First-principles data

Formula, Symmetry, Functional, Result
CsKPdI2Cl2, "P2/m, no. 10", DFT (PBEsol), formation energy per atom -1.3 eV atom⁻¹
MgZn3Te4, P-4m2, HSE06 hybrid DFT, volume 30 Å³ per atom